## Ba2TiSnO6 (#123)
SCAN results
calculated band gap E_g: 2.93 eV